## La₃RuGe₃ (Cmcm)
r²SCAN results
remark: the magnetic order is undecided
maximum local magnetic moment: 0.15 Bohr magnetons
net magnetization: 0.03 T
abs((N_↑ − N_↓)/(N_↑ + N_↓)) at EF: 4 %

## Mg₂Ru₃O₈ (C2/m)
r²SCAN results
remark: the magnetic order is undecided
magnetic moment: 0.3 μ_B/atom

## SrWN₃ (C2/c)
r²SCAN results
magnetic moment: 0.0 μ_B/atom

## Bi₂Si₃O₉ (P6₃/m)
HSE06's gap, shifted by Allen-Heine-Cardona theory (r2SCAN) and a learned potential's expansion (of a structure that only it relaxed) results
Eg (300 K, r2SCAN phonons): 4.40 eV

## LaGeBi (Cmcm)
r²SCAN results
volume per atom: 29 Å3/atom

## Pd9Te4 (P21/c)
r²SCAN results
remark: with most of the surface rearranged
crystal elongation from the Wulff construction: 1.02
Wulff shape flatness: 1.085
dominant facet family's share of the equilibrium crystal shape (ECS) area: 23 %
Wulff-averaged surface energy: 0.77 J/m2
5 nm particle formation energy: -0.206 eV/atom
Wadell sphericity of the Wulff polyhedron: 0.95

## Cs₂Cd₃Te₄ (Ibam)
the study of doping limits (r2SCAN+rVV10, against HSE06's band edges) results
n-type doping limit below the CBM: 0.52 eV
p-type pinning energy relative to the VBM: 0.29 eV

## Sc₅Ge₂ (C2/c), (1 1 1) surface
PET-MAD, on structures that it relaxed and DFT didn't results
remark: on (111), with the saddle 0.61 eV below the gas
energy barrier for dissociating gaseous NH₃ on the surface from a machine learning force field (MLFF), with structures optimised by the same model: 0.00 eV